With DFT-PBEsol, we obtain for the (001) face of Ta3Mo (Pmma) (9.2 Å film) a surface energy σ of 2.70 J m⁻².
With DFT-HSE06, we obtain for the (010) surface of Nb3Ru (Immm) (9.0 Å film) (remark: doubtful: it includes the strain energy of another functional's geometry) a surface energy σ of 2.58 J m⁻².
Calculations on the (11-20) face of Ga3AlP3Sb (R3m) (4.0 Å film) with DFT-r2SCAN yield a surface energy σ of 0.57 J m⁻².
With DFT-PBEsol, we obtain for the (100) surface of Fe2Pd8Al (C2/m) (6.6 Å film) a surface energy σ of 2.09 J m⁻².
With HISS, we obtain for the (010) surface of Hf3WC4 (C2/m) (8.0 Å film) (remark: doubtful: it includes the strain energy of another functional's geometry) a surface energy σ of 3.53 J m⁻².
Calculations on the (110) face of MgLa3Al2 (P4/mmm) (5.3 Å film) with DFT-HSE06 (remark: doubtful: it includes the strain energy of another functional's geometry) yield a surface energy σ of 0.84 J m⁻².
With HISS, we obtain for the (11-20) face of Cr2TaNbC4 (R-3m) (4.6 Å film) (remark: doubtful: it includes the strain energy of another functional's geometry) a surface energy σ of 4.18 J m⁻².
Calculations on the (110) face of IrPdSi2 (P21/m) (8.8 Å film) with DFT-HSE06 (remark: doubtful: it includes the strain energy of another functional's geometry) yield a surface energy σ of 2.02 J m⁻².
Calculations on the (101) surface of VPt (P4/mmm) (19.8 Å film) with DFT-HSE06 (remark: doubtful: it includes the strain energy of another functional's geometry) yield a surface energy σ of 2.65 J m⁻².
Calculations on the (100) face of Cs2TlCl5 (I4mm) (19.3 Å film) with DFT-PBEsol yield a surface energy σ of 0.09 J m⁻².
With DFT-PBEsol, we obtain for the (110) face of MgAu2Sn (Fm-3m) (9.5 Å film) a surface energy σ of 0.64 J m⁻².
Calculations on the (110) face of MgLa2Zn (Fm-3m) (13.4 Å film) with PET-MAD-S 1.6 (machine-learned potential) yield a surface energy σ of 0.77 J m⁻².
Calculations on the (110) face of Sc2RuZn2 (I4/mmm) (9.1 Å film) with HISS (remark: doubtful: it includes the strain energy of another functional's geometry) yield a surface energy σ of 1.56 J m⁻².
Calculations on the (110) face of ScPdAuZn (F-43m) (11.3 Å film) with HISS+SOC (remark: doubtful: it includes the strain energy of another functional's geometry) yield a surface energy σ of 1.25 J m⁻².
Calculations on the (100) face of Pd2Au2Ag3 (C2/m) (8.8 Å film) with HISS (remark: doubtful: it includes the strain energy of another functional's geometry) yield a surface energy σ of 1.24 J m⁻².
Calculations on the (100) face of Y2ZrP3 (I4/mmm) (7.7 Å film) with r2SCAN+SOC (remark: doubtful: it includes the strain energy of another functional's geometry) yield a surface energy σ of 1.53 J m⁻².